First-principles data

formula; symmetry; case; functional; formation energy [eV per atom]
Ir-In-Sn compound IrIn2Sn2; P4/nbm; 2 + 2 superlattice; PET-MAD-S 1.6 (machine-learned potential); -0.17
ruthenium arsenide Ru3As2; P-3m1; -; PET-OMAD-S (machine-learned potential); -0.03